| Crystal | Space group | System | Method | Remark | net magnetization [Bohr magnetons per atom] | lab value |
|---|---|---|---|---|---|---|
| CrFeAl2Ge2 | P-4m2, No. 115 | +3% equibiaxial strain in (100) | DFT-PBE | - | 0.51 | - |
| W3VS7Se | P3m1 | - | DFT-r2SCAN | - | 0.08 | - |
| La2RuAlO6 | P4/mmm | at 4.5 GPa | r²SCAN+rVV10 | - | 0.10 | - |
| Gd3CdAlS7 | P63, No. 173 | - | PBE+U | - | 1.75 | - |
| NaCrSnO4 | Imma, No. 74 | - | PBE+U | - | 0.00 | - |
| hexagonal BaVS3 | P63/mmc | - | DFT-PBE | - | 0.15 | - |
| SrTi2HfO6 | R32, No. 155 | - | DFT-HSE06 | - | 0.20 | - |
| MoCoIr | Imma, No. 74 | - | vdW-DF-cx | doubtful: the smearing may have much effect on the result | 0.29 | - |
| Fe2Co2PdNi3 | Pmm2, No. 25 | under +4.5% shear between [100] and [010] | DFT-PBE | - | 1.39 | - |
| InFePBr | P4mm, No. 99 | - | rev-vdW-DF2 | - | 0.55 | - |
| CuF2 | - | sheet, ε_biax = +1.2% in plane | RPBE+D3 | - | 0.33 | - |
| BaZn3Mn4O12 | Im-3, No. 204 | - | DFT-r2SCAN | - | 0.60 | - |
| cubic Laves phase ZrMn2 | - | - | DFT-PBE | - | 0.45 | - |
| Fe2Cu2InAl | P-6m2, No. 187 | - | DFT-PBEsol | - | 0.76 | - |
| CrN | I4/mmm, No. 139 | -2.4% equibiaxial strain in (001) | DFT (LDA) | - | 0.00 | - |
| SrFe2PbO6 | P4/mmm, No. 123 | at a pressure of 4 GPa | DFT (LDA) | - | 0.62 | - |
| BaFe2HfO6 | P4/mmm, No. 123 | - | DFT-PBEsol | - | 0.41 | - |
| MnIrAl2 | P4/mmm, No. 123 | - | DFT-r2SCAN | - | 0.63 | - |
| Ca3MnRhO6 | C2/c | - | PBE+U | - | 0.00 | - |
| RbTiSSe | Pmm2, No. 25 | at the lattice parameters of KTiSSe | DFT-PBE | - | 0.25 | - |
| Mn2CoNi5 | Pmmm, No. 47 | - | DFT-PBE | - | 1.20 | - |
| spinel CdCr2S4 | Fd-3m, No. 227 | spin-polarized, FM | PBE+U | - | 0.86 | CdCr2S4 (spinel, Fd-3m): saturation moment per atom = 0.86 μB |
| Mo2FeB2 | P4/mbm, No. 127 | ε_[100] = +2%, uniaxial | DFT-PBE | - | 0.37 | - |
| Mn2Fe2Nb2O9 | P-3c1, No. 165 | - | DFT-r2SCAN | - | 1.20 | - |